Computed values

Calculations on the etch step *Ga + *OH + HCl(g) → *Ga-Cl + H2O(g) (HCl turning OH into H2O) on GaN(0001) with 75% of the surface Ga atoms terminated by OH and 25% by H2O (lateral cell area of 1.05 nm²) with RPBE//r2SCAN+rVV10 (remark: not checked against measurements; a higher saddle may lie on the way; other bonds change too; the polar slab has an unscreened field; the saddle covers only a later part of the step; the saddle covers only part of the step; the saddle may be that of another motion; the surface is metastable, as it has a lower form) yield an activation energy of the reverse reaction, measured from the adsorbed products of -0.15 eV.
Calculations on B on Si's site at the Lomer edge dislocation in Si (Fd-3m) (Burgers vector 1/2⟨110⟩, line along ⟨110⟩, glide plane (001), core structure: 5/7 ring, one defect per 15.4 Å of line) with r2SCAN meta-GGA (remark: the crystal between the cell's cores is strongly sheared) yield a shortest interatomic distance from B in the bulk crystal (charge state -1) of 2.08 Å and a net charge on the boron atom from Löwdin population analysis, for the bulk defect with total charge -1 of -0.76 e.
Calculations on the gas-phase reaction Hf(nBu)Cl3 → HfHCl3 + C4H8 (C4H8: 1-butene) with transition-state theory on r2SCAN-D4//PBE0-D3(BJ) (remark: not checked against measurements; the saddle lies below the separated products) yield a common logarithm of the unimolecular rate coefficient in the high-pressure limit (s⁻¹), 200 °C of -0.1, a common logarithm of the unimolecular rate coefficient in the high-pressure limit (s⁻¹), 300 °C of 2.2 and a common logarithm of the unimolecular rate coefficient in the high-pressure limit (s⁻¹), 400 °C of 3.8.
Calculations on interstitial H solute at the (111) twin interface in NiSi with the MnP structure (solute coverage of 0.88 nm⁻²) with r2SCAN meta-GGA yield a minimum H–Ni separation of 1.65 Å and a GB expansion along the plane normal, referenced to the clean GB of 0.03 Å.
With r2SCAN+rVV10, we obtain for wurtzite Al0.67Sc0.33N with Ti on 6.25% of the cation sites and compensating vacancies on 2.08% of the cation sites (stress-free, one quasi-random Al28Sc16Ti3N48 cell, uniform polarization reversal through the layered hexagonal structure) a mean displacement of the anion sublattice relative to the cation sublattice of 0.846 Å and an anion effective charge Z_eff averaged over its displacement of -3.07 e.
Calculations on Hf–O bond breaking mediated by two HF in the HfO2 model compound Hf(OH)3-OHf(OH)3 in water (alternative to the lowest reaction path found, bond from metal to entering group formed first, 3 extra explicit waters, c(etchant) = 1 mol/L, etchant fragments already together) with ωB97M-V/C-PCM//B3LYP-D4 (remark: this method missed its lab check; the metal has fewer neighbors than in many solids, so may react far more easily than its film; the metal may hold too few waters; ωB97M-V's barriers on metals are below measured ones; forms with a further bridge, which can be much lower, were left out) yield an activation free energy at 25 °C (largest rise from the reactants or any earlier minimum) of 74.6 kJ/mol.
With r2SCAN on HSE06 geometries, we obtain for the N(O) defect in monoclinic Ga2O3 (charge 0, spin 1/2, on the O site with 3 Ga at a mean 1.87 Å, about Cs symmetry, nucleus: Ga with 6 O at 1.94 to 2.09 Å, 3.47 Å from the atom with the most spin) (remark: the isotropic part lacks core polarization; in a test radical the isotropic part was over 25% off the all-electron value) an A_iso(⁶⁹Ga) of -5.83 MHz and a ⁶⁹Ga anisotropic hyperfine parameter b (A∥ = a + 2b) of 0.37 MHz.
With rev-vdW-DF2//r2SCAN+rVV10, we obtain for the reaction NH3 → NH2* + H* (dissociative adsorption) on Mo(110) surface, no adsorbates or surface termination groups (1.12 nm² slab cell) (remark: not checked against measurements) an adsorption energy before reaction (negative if bound) of -1.12 eV, a reaction energy with the separated reactants as the zero of energy, to the product of -1.86 eV and a best-site reaction energy, separated reactants to product (best of the sites found) of -1.96 eV.
With r2SCAN meta-GGA, we obtain for an O atom (bonded to 2 Ga and 1 Zn; 3.45 Å from the defect) at an O vacancy (charge +2; the missing O was bonded to 1 In and 2 Zn; nearest metals In at 2.3 Å, Zn at 2.6 Å, Zn at 2.9 Å, Zn at 2.9 Å and Zn at 3.1 Å) in amorphous In-Ga-Zn-O (In:Ga:Zn = 1:3:6) (remark: such values missed their lab check; a learned potential made the glass) a NQCC C_Q for ¹⁷O of 4.70 MHz and a ηQ of 0.87.
Calculations on a free-standing (010) slab of monoclinic (P21/c) ZrO2 with 6 cation layers (NH3 uptake: 1 per 27 Å² per face) with HSE06 on r2SCAN+rVV10 geometries (remark: this method missed its lab check; sensitive to the arrangement of H; the k-mesh can miss a band edge) yield an IE from the bulk valence band edge (two-face mean) of 7.38 eV.
Calculations on the Ru(i) defect in corundum (Al2O3) (charge +2, atom: Al with 6 O at 1.81 to 2.07 Å and 1 Ru at 2.27 Å, 2.3 Å from the defect) with r2SCAN meta-GGA yield a net Bader charge on Al in the ground state of 2.48 e and a change in Al Bader charge relative to the perfect crystal of -0.03 e.
Calculations on a C atom (bonded to H, 2 C and Mg; one of 2 alike) of intact adsorbed MgCp2 on adsorbate-free Ru (0001) facet (adsorbed at a surface density of 0.99 × 10¹⁴ per cm²) with r2SCAN ΔSCF on r2SCAN+rVV10 geometries (remark: not checked against measurements; partly dissociated, with a bond stretched by over 18%) yield a core-level C 1s binding-energy shift (relative to C bonded to H, 2 C and Mg in gaseous MgCp2, after adding the adsorbate-free surface's work function) of -0.51 eV, an initial-state part of the C 1s shift (relative to C bonded to H, 2 C and Mg in gaseous MgCp2, after adding the adsorbate-free surface's work function) of 1.96 eV and a final-state (screening) part of the C 1s shift (relative to C bonded to H, 2 C and Mg in gaseous MgCp2, after adding the adsorbate-free surface's work function) of -2.47 eV.
Calculations on HexSH adsorbed on dried amorphous SiO2, with strained, exposed Si and 1.4 free OH per nm² (coverage 0.69 per nm², intact) with rev-vdW-DF2//r2SCAN+rVV10 (remark: the same calculation in r2SCAN+rVV10 missed its lab check; one small patch, and a learned potential made the glass; the surface is metastable, as it has a lower form) yield an electronic adsorption energy ΔE_ads, exothermic negative of -1.20 eV.
With r2SCAN on r2SCAN+rVV10 geometries, we obtain for the reaction As-As + H2O → As-OH + H-As of one molecule with one As-As bond in amorphous phase of As2Se3 (at one 2.48 Å bond picked as typical, with the attacked As bonded to 2 Se and 1 As, and the leaving As to 2 Se and 1 As at angles of 87° and 88° to the bond) (remark: barely checked against measurements; a learned potential made the glass; other bonds change too; probably about 0.2 eV too low, to judge by coupled cluster on molecules) a relative TS energy ΔETS (w.r.t. the gas-phase reactant and guest-free glass) of 1.94 eV and a transition-state energy above the molecule's lowest state beside the bond of 2.21 eV.
With r2SCAN meta-GGA, we obtain for an O atom (bonded to 2 In, 1 Ga and 1 Zn; 3.12 Å from the defect) at interstitial H (charge +1; as a hydroxyl; nearest metals Zn at 2.6 Å, Zn at 2.6 Å, In at 2.8 Å, In at 2.9 Å and Ga at 3.2 Å) in amorphous InGaZnO4 of low density (5.24 g/cm³) (remark: not checked against measurements; a learned potential made the glass; without the cell's charged background, about 0.2 eV higher per unit of positive charge; with the core hole its sign may differ) an O 1s binding energy shift without final-state effects, relative to the O average in the defect-free film of -0.37 eV and an initial-state ΔBE(O 1s) vs. the same atom without the defect of -0.04 eV.
Calculations on an O atom (of a hydroxyl; neighbours In at 2.15 Å (which has 5 O), In at 2.25 Å (5 O), In at 2.35 Å (4 O); H at 0.981 Å; 0.98 Å from the defect) at interstitial H (charge -1; as a hydroxyl; nearest metals In at 2.5 Å, In at 2.7 Å, Zn at 2.7 Å, In at 2.8 Å and Ga at 3.0 Å) in amorphous In-Ga-Zn-O (In:Ga:Zn = 2:1:1) with r2SCAN meta-GGA (remark: not checked against measurements; a learned potential made the glass; metals trap two of the electrons, and in HSE06 such forms are almost never as stable as charge +1; includes a lasting rearrangement of the glass; without the cell's charged background, about 0.2 eV higher per unit of positive charge; with the core hole its sign may differ) yield an O 1s binding energy shift without final-state effects, relative to the O average in the defect-free film of 1.10 eV and an initial-state ΔBE(O 1s) vs. the same atom without the defect of 1.08 eV.
Calculations on W–O bond cleavage in WO2(OH)-OWO2OH (a cluster model of WO3) by HF in aqueous solution (3 additional explicit water molecules, 1 M etchant, pathway in which the metal first binds the incoming group) with r2SCAN-D4/SMD//B3LYP-D4 (remark: this method missed its lab check; the metal has fewer neighbors than in many solids, so may react far more easily than its film; the metal may hold too few waters; ωB97M-V's barriers on metals are below measured ones; forms with a further bridge, which can be much lower, were left out) yield an activation free energy at 25 °C (largest rise from the reactants or any earlier minimum) of 39.6 kJ/mol and a base-10 logarithm of the per-bond Eyring rate in s⁻¹ at 25 °C and an etchant concentration of 1 mol L⁻¹ of 5.9.
With r2SCAN with semicore states, we obtain for an O atom (bonded to 3 In and 1 Zn at 2.07 to 2.20 Å) in amorphous In-Ga-Zn-O (In:Ga:Zn = 3:1:1) (pristine structure from quench run 2) (remark: such values missed their lab check; a learned potential made the glass) a NQCC C_Q for ¹⁷O of 2.44 MHz.
With r2SCAN meta-GGA, we obtain for monoclinic (P21/c) HfO2 with Sc on 6.25% of the cation sites and compensating vacancies on 1.56% of the O sites (clamped to the polar phase's (001) plane at -2% biaxial strain, in its own lowest orientation, one quasi-random Hf30Sc2O63 cell) (remark: not checked against measurements) a direction-averaged clamped-strain static permittivity of 16.6, a clamped out-of-plane static dielectric constant with the long axis normal to the film and the 2-fold axis in-plane of 14.7, a mean optical dielectric constant of 4.55, a minimum principal static dielectric constant (clamped, constant strain) of 14.2, an intermediate principal value of the clamped static dielectric tensor of 17.5 and a maximum principal value of the clamped static dielectric tensor (constant strain) of 18.2.
With transition-state theory on optB88-vdW//r2SCAN+rVV10, we obtain for the reaction [C2H3O2]* + Mo(MeCp)(CO)2(NO) → [C2H3O2]Mo(MeCp)(CO)(NO)* + CO (Mo(MeCp)(CO)2(NO) = dicarbonyl(methylcyclopentadienyl)(nitrosyl)molybdenum) at a full inhibitor layer of acetic acid (bound by AcOH → C2H3O2* + ½ H2; 7.4 per nm²) on bare (110) face of tungsten (at a gas pressure of 10 Pa, in a 1.48 nm² simulation cell) (remark: not checked against measurements; an unconfirmed saddle; with estimated vibrations) an Arrhenius Ea of the reaction from the adsorbed state at 250 °C of 1.63 eV, a decadic logarithm of the rate coefficient in s⁻¹ for reaction out of the adsorbed state at 250 °C of -6.8, a base-10 logarithm of the reverse rate coefficient in s⁻¹ at 250 °C of 9.1 and a log10 of the reaction probability at 250 °C of -19.5.
Calculations on an isolated pair of neutral Be and Al atoms (lowest electronic state found, head-on collision, by centre-of-mass energy) with scalar-relativistic CCSD(T) (remark: not checked against measurements) yield a r_min at 1000 eV of 0.2298 Å and a r_min at 3000 eV of 0.1223 Å.
With DD-PBE0 on HSE06 geometries, we obtain for the Au(Zn) defect in wurtzite ZnO (charge +2, spin 1/2, about Cs symmetry, nucleus: Zn with 4 O at 1.94 to 2.01 Å, 2.01 Å from the atom with the most spin, mean of 2 alike) (remark: the isotropic part lacks core polarization) a ⁶⁷Zn Fermi contact parameter a of -16.0 MHz and a ⁶⁷Zn dipolar hyperfine coupling T (A∥ = a_iso + 2T) of -1.88 MHz.
Calculations on an extra Pd atom in amorphous Ta4N5 (relaxed from the largest voids, mean over sites) with RPBE on r2SCAN geometries (remark: not checked against measurements; a learned potential made the glass; the glass settled further at some sites) yield an E_sol (ref. bulk Pd) of 0.68 eV.
With DD-RSH-CAM, we obtain for the Na(Ga) defect in 3C-GaP a charge-state transition level (1-/2-) referenced to the VBM of 0.93 eV and a charge-state transition level (1-/2-) under the CBM of 1.38 eV.
Calculations on an O atom (bonded to 2 Ga and 1 Zn; 3.53 Å from the defect) at interstitial H (charge +1; as a hydroxyl; nearest metals Ga at 2.4 Å, In at 2.7 Å, In at 2.7 Å, Ga at 3.0 Å and Zn at 3.3 Å) in amorphous In-Ga-Zn-O (In:Ga:Zn = 1:3:2) with r2SCAN meta-GGA (remark: such values missed their lab check; a learned potential made the glass) yield a NQCC C_Q for ¹⁷O of 5.79 MHz and a ηQ of 0.68.
Calculations on one H2O molecule in hydrogenated amorphous silicon carbide (SiC:H) with 42% H (modelled as Si40C44H60) with r2SCAN+rVV10 (remark: not checked against measurements; the glass is a bond-switching model) yield a solution energy at the most stable site (relative to the free gas, negative if bound, median of 5 cells) of -0.44 eV and a ZPE-corrected solution energy at the most stable site (relative to the free gas, negative if bound, median of 5 cells) of -0.39 eV.
With r2SCAN+rVV10, we obtain for the reaction MoCl5 → MoCl4* + Cl* at a full inhibitor layer of aniline (bound by aniline + OH* → C6H6N* + H2O; 3.9 per nm²), less one molecule per cell, on amorphous Ta2O5 with 4.7 OH per nm² (1.27 nm² cell) (remark: not checked against measurements; a product has no bond to the surface, and might desorb; one patch of a glass that a learned potential made; the slab has a lower form) an adsorbed-product state energy with respect to the isolated reactants of -0.84 eV.
With r2SCAN meta-GGA, we obtain for an O atom (bonded to 2 In, 1 Ga and 1 Zn; 2.91 Å from the defect) at interstitial H (charge +1; as a hydroxyl; nearest metals Ga at 2.4 Å, In at 2.6 Å, In at 2.6 Å, In at 2.9 Å and Ga at 3.2 Å) in amorphous In-Ga-Zn-O (In:Ga:Zn = 4:1:1) (remark: such values missed their lab check; a learned potential made the glass; the sign means little, as η is near 1) a NQCC C_Q for ¹⁷O of -4.30 MHz and a ηQ of 0.94.
Calculations on water-induced Si–O bond scission in aqueous Si(OH)3-OSi(OH)F2 (a molecular model of SiO2) (3 additional explicit water molecules, pure water, associative mechanism) with LC-ωPBE-D3(BJ)/SMD//B3LYP-D4 (remark: this method missed its lab check) yield an activation free energy at 25 °C (largest rise from the reactants or any earlier minimum) of 67.7 kJ/mol and a common logarithm of the transition-state theory (TST) rate per bond per second in pure water at 25 °C of 0.9.
Calculations on Ni_2 cluster on monolayer MoSe2 (non-reacted adsorption configuration) with GGA-PBEsol (remark: the same calculation in r2SCAN+rVV10 missed its lab check; rests on an intact structure that is metastable against reacting with the surface) yield an energy of the heaped or upright form less the flat-lying form of 1.67 eV.
Calculations on an O atom (neighbours Ga at 1.80 Å (which has 4 O), In at 2.11 Å (5 O), In at 2.17 Å (5 O); 1.6 Å from the defect) at an O vacancy (charge +2; the missing O was bonded to 2 In, 1 Ga and 1 Zn; nearest metals Zn at 2.0 Å, Ga at 2.4 Å, In at 2.4 Å, In at 2.4 Å and Zn at 3.2 Å) in amorphous In-Ga-Zn-O (In:Ga:Zn = 2:1:2) with r2SCAN ΔSCF (remark: not checked against measurements; a learned potential made the glass; includes a lasting rearrangement of the glass; without the cell's charged background, about 0.2 eV higher per unit of positive charge) yield a ΔBE(O 1s) relative to the O mean in the defect-free film of 0.78 eV.
With PBE0-D3(BJ)//ωB97X-D3(BJ), we obtain for the gas-phase dissociation HNEtMe → CH3NHCHCH3 + H (parent molecule: ethylmethylamine) (remark: not checked against measurements) a D_0 of 3.65 eV.